Simulation summary

monoclinic HfO2 (#14), F_i center, net magnetization 1 μB (q = 0), 0 μB (q = -1), metastable geometry for q = 0
functional: r2SCAN
remark: such barriers missed their lab check, and real ones can be far lower
classical capture barrier from the configuration-coordinate curves (electron capture at charge 0): 0.91 eV

α-quartz SiO2, V_O–V_Si center, total spin moment of 1 μB in the +1 charge state and 0 μB in the 0 charge state
functional: r2SCAN
remark: one charge is never the lowest (negative U); such barriers missed their lab check, and real ones can be far lower
classical capture barrier from the configuration-coordinate curves (electron capture at charge +1): 2.42 eV

diamond cubic Si (Fd-3m), Au on Si's site next to Te on Si's site, net spin 2 μB at charge +1 and 1 μB at charge 0
functional: HISS
remark: the spin is unsure; from an extrapolated curve; such barriers missed their lab check, and real ones can be far lower
classical capture barrier from the configuration-coordinate curves (electron capture at charge +1): 0.62 eV
classical capture barrier from the configuration-coordinate curves (hole capture at charge 0): 0.32 eV

wurtzite gallium nitride, Tc at the Ga position, total magnetic moment 1 μB for q = +1 and 0 μB for q = 0
functional: DD-r2SCAN
remark: from an extrapolated curve; such barriers missed their lab check, and real ones can be far lower
classical capture barrier from the configuration-coordinate curves (hole capture at charge 0): 2.23 eV

4H-SiC (#186), Rh_Si center, Si(h) site, total magnetization 0 μ_B (q = +1) and 1 μ_B (q = 0)
functional: HSE06
remark: from an extrapolated curve; such barriers missed their lab check, and real ones can be far lower
classical capture barrier from the configuration-coordinate curves (electron capture at charge +1): 1.17 eV

beta-Si3N4 (P63/m), Ge on Si's site next to a vacancy of N, on the N site with 3 Si neighbours at a mean 1.73 Å, net spin 0 μB at charge +1 and 1 μB at charge 0, in a metastable form at charge +1
functional: r2SCAN
remark: from an extrapolated curve; such barriers missed their lab check, and real ones can be far lower
classical capture barrier from the configuration-coordinate curves (electron capture at charge +1): 1.13 eV

sapphire (Al2O3), Rh_i center, net magnetization 0 μB (q = +3), 1 μB (q = +2), metastable geometry for q = +2
functional: HISS
remark: from an extrapolated curve; such barriers missed their lab check, and real ones can be far lower
classical capture barrier from the configuration-coordinate curves (electron capture at charge +3): 1.93 eV